First-principles data

D0c Pt₃Al, neutral missing Al atom (v_Al), supercell size: 32 atoms / PBE / N(E) within ~0.4 eV of E_F: 0.646 states/eV per atom
cadmium chromium sulfide thiospinel, substitutional Pt on the Cr site (Pt_Cr), 25% Pt substitution / PBE0 (remark: doubtful) / calculated maximum bandgap in the neighbourhood of the Fermi energy: 1.073 eV / calculated energy gap between occupied and unoccupied states: 0.000 eV; vs experiment: undoped CdCr2S4 (spinel, Fd-3m): optical gap 1.6 eV (298 K)
FeNiTe₂ (11-20) surface in P-3m1, 5.8-Å-thick slab / PBEsol (remark: doubtful) / calculated bandgap energy: 0.00 eV
Cu3Al in P21/m, (010) surface, 4.0 Å film / PBEsol / calculated bandgap energy: 0.00 eV
Ti₃CrN₄ in P4/mmm / WC / net magnetization: 0.31 μ_B/atom
ScAlGa₂N₄ in R3m, neutral antisite Al on the Ga sublattice (Al_Ga) (site 1 of 2), biaxially strained by +0.8% in the (0001) plane, cell of 32 atoms / HSE06 / calculated maximum bandgap in the neighbourhood of the Fermi energy: 2.441 eV / calculated energy gap between occupied and unoccupied states: 2.441 eV
SiO2 in Cc, (010) surface, 4.4 Å film / PBEsol / γ_surf: 0.57 J/m2; vs experiment: SiO2 (phase not stated): mean surface energy 0.3 J/m²
4H-SnS2 in P63mc, sheet, 1 layer / HSE06@PBE / calculated minimum direct band gap: 2.661 eV; vs experiment: bulk SnS2 (CdI2 type (C6), P-3m1): smallest direct gap 2.88 eV (direct transition, optical absorption)
Ti₂SeS in Imm2 / r²SCAN (remark: doubtful) / N(E) within ~0.2 eV of E_F: 0.175 states/eV per atom
Sc₃InN₄ (100) surface in I4/mmm, 11.3-Å-thick slab / HSE03 / calculated bandgap energy: 2.09 eV
SrCuP in P6₃/mmc, substitutional S on the P site (S_P), substituted fraction x = 1/8 / r²SCAN / lattice constant a: 4.085 Å / unit-cell edge length c: 8.613 Å / avg. dopant–NN distance (3 neighbors): 2.494 Å / atomic volume change ΔΩ/Ω_0: 0.097 %
TiCu (11-20) surface in P-6m2, 8.1-Å-thick slab / PET-MAD-S 1.6 (machine-learned potential) / γ_surf: 1.69 J/m2
VSnS₄, freestanding sheet / PBEsol / N(E) within ~0.4 eV of E_F: 0.509 states/eV per atom / spin polarisation of the electronic states near the Fermi level: 48.15 % / maximum atom-resolved spin moment: 0.719 Bohr magnetons
InGa₃Sb₄ in P-43m / revPBE+D3(BJ) / calculated bandgap energy: 0.00 eV; vs experiment: Ga0.75In0.25Sb (alloy, F-43m): band gap 0.5 eV (polycrystal, 300 K, electrical and optical)
Zr3WO8 in P1 / PBE (remark: doubtful: the cell and its end members may not have kept one structure) / energy of mixing ΔE_mix (reference states: ZrO₂ and WO₂, both in space group P21/c): 63.42 meV atom⁻¹
SrAl₄ in I4/mmm, substitutional La on the Sr site (La_Sr), substituted fraction x = 1/5 / revTPSS (remark: doubtful: it includes the strain energy of another functional's geometry) / substitutional energy: -0.61 eV